DFT results

orthorhombic B2 Mo1 O6 in Pmn21, (010) surface | r2SCAN+U+rVV10 | ionization energy: 8.12 eV